DFT results

DFT (r2SCAN) gives intermetallic Sr4In2Ga (R-3m) a volume of 37.0 Å³/atom.